DFT results

Calculations on spinel ZnIn2O4 (space group Fd-3m) with DFT (PBEsol) yield a bulk modulus B0 of 150 GPa.

Calculations on Ga2BaAs2 (space group P21/c) with a search for surface states (r²SCAN+rVV10) (remark: may differ on a face or cut of like energy) yield a theoretical energy depth to which empty surface states extend into the bandgap of 0.30 eV, a theoretical extent of occupied surface states into the band gap of 0.02 eV and a theoretical total extent of surface states into the band gap of 0.31 eV.

Calculations on HgMgTe2 (space group R3m) with DFT (r2SCAN) yield a mean atomic volume of 34.6 Å3/atom.

With DFT (r2SCAN), we obtain for a Zn5Pd4Sr2(131) slab (space group Fmmm) a surface energy γ of 0.95 J m-2.

With an optimally tuned hybrid (PBE-based), we obtain for WSe2 (space group P63/mmc) a tuned short-range exact-exchange mixing parameter of 5.9 % and a spread of the Wannier function used for tuning of 4.30 Å².

Calculations on the (10-1) surface of NbSe3 (space group P21/m) with r²SCAN+rVV10 yield a surface energy γ of 0.20 J m-2.

Calculations on Sc3B4 (space group R-3m) with r²SCAN+rVV10 yield a modulus of rigidity of 98 GPa and a modulus of elasticity in tension of 239 GPa.

Calculations on Zr4Sb2O11 (space group C2/c) with DFT (r2SCAN) yield a total magnetic moment per atom of 0.00 μB per atom.

Calculations on Zn3Tl4F10 (space group I4/mmm) with hybrid DFT (HSE06) yield a theoretical minimum direct band gap of 4.78 eV.

Calculations on TcAl6 (space group Cmcm) with DFT (r2SCAN) yield a theoretical VBM–CBM gap of 0.00 eV.

With r²SCAN+DMFT at 600 K with a fixed double counting, paramagnetic, we obtain for A15 AuV3 (space group Pm-3n) (double counting: fixed, kelvin: 600) a paramagnetic DMFT band gap of 0.0 eV, a correlation-induced mass enhancement calculated with DMFT of 1.42 and a γ per formula unit (DMFT) of 27.9 mJ/(mol K²). In the lab, AuV3 (A15, Pm-3n) shows a band gap of 0 eV (a metal, no gap).

Calculations on the Ge_As defect in InAs with r²SCAN+rVV10, against HSE06's band edges yield an acceptor CTL w.r.t. VBM of 0.12 eV and an ionisation energy of the defect's deepest level with respect to the closer band edge of 0.12 eV.

Calculations on the neutral V_Cu defect in CuPd2La (space group Pnma) with DFT (r2SCAN) yield a change in total cell magnetization due to one vacancy of 0.00 Bohr magnetons.

Calculations on Zn2HgMgS4 (space group I-42m) with DD-r²SCANH with spin-orbit coupling yield a bandgap difference (lowest direct − fundamental, DD-r2SCANH) of 0.00 eV.

Calculations on Ba3CaTa2O9 (space group P-3m1) with hybrid DFT (HSE06) yield a total magnetic moment per atom of 0.00 μB per atom.

Calculations on AlPtGe (space group F-43m) with DFT (r2SCAN) yield a total magnetic moment per atom of 0.00 μB per atom.

Calculations on GaSiTe (space group R-3m) with r²SCAN+D4 yield a calculated density of 4.67 g/cm³ and an energy relative to the most stable decomposition products of 26 meV per atom.

Calculations on an IrMn3Ta2(01-12) slab (space group R-3m) with DFT (r2SCAN) yield a surface energy γ of 2.62 J m-2.

With DFT (r2SCAN), we obtain for YThZn17 (space group R3m) a mean energy for a set of vacant lattice sites of 0.74 eV.

With r²SCAN+rVV10, we obtain for TiScSb (space group I4/mmm) a calculated density of 5.70 g/cm³, a cohesion energy of 4.80 eV/atom and a DOS at the Fermi level of 0.554 per eV per atom.

Calculations on Sc2CoSi2 (space group C2/m) with DFT (r2SCAN) yield a modulus of rigidity of 84 GPa and a modulus of elasticity in tension of 205 GPa.

With r²SCAN+rVV10, we obtain for a Cr2Nb2C3(0001) slab (space group R-3m) a work function Φ of 4.21 eV.

With DFT (r2SCAN), we obtain for Cu2TiS4 (space group Imma) a theoretical VBM–CBM gap of 0.00 eV.

Calculations on CdBeSi2P4 (space group I-4) with a search for surface states (r²SCAN+rVV10) (remark: may differ on a face or cut of like energy) yield a theoretical energy depth to which empty surface states extend into the bandgap of 0.00 eV, a theoretical extent of occupied surface states into the band gap of 0.31 eV and a theoretical total extent of surface states into the band gap of 0.31 eV.